First-principles data

Task: estimate the LAK on r2SCAN geometries result for an In atom (bonded to 6 O; 2.94 Å from the defect) at interstitial H (charge +1; as a hydroxyl; nearest metals Ga at 2.3 Å, In at 2.6 Å, Ga at 2.6 Å, Zn at 2.7 Å and Ga at 2.9 Å) in non-crystalline InGaZnO4 (remark: such values missed their lab check, which had only other elements; a learned potential made the glass).
Answer: ¹¹⁵In quadrupole coupling C_Q (eQV_zz/h) -148 MHz

Q: What does PBE0-D3(BJ) on r2SCAN+rVV10 geometries give for the reaction Si-O + HF → Si-F + H-O of one molecule with one Si-O bond in amorphous SiO2 of ordinary density, built by bond switching (at one 1.64 Å bond picked for a low product, with the attacked Si bonded to 4 O, and the leaving O to 2 Si at an angle of 143° to the bond) (remark: barely checked against measurements; the glass is a bond-switching model; probably about 0.2 eV too low, to judge by coupled cluster on molecules)?
A: The relative TS energy ΔETS (w.r.t. the gas-phase reactant and guest-free glass) is 0.71 eV and the transition-state energy above the molecule's lowest state beside the bond is 1.03 eV.

Task: estimate the harmonic transition-state theory on r2SCAN+rVV10//rev-vdW-DF2 result for the reaction CH3C(CH)CC(CH)CH3* → CH3C(C)CC(CH)CH3* + H* on Ru(10-11) (remark: the same calculation in rev-vdW-DF2 missed its lab check on barriers).
Answer: log10 of the rate constant of the forward reaction in s⁻¹ at 200 °C 7.8, log10 of the rate constant of the forward reaction in s⁻¹ at 300 °C 8.8, log10 of the rate constant of the forward reaction in s⁻¹ at 400 °C 9.5 and log10 of the backward rate constant in site⁻¹ s⁻¹ at 300 °C and unit coverages 4.6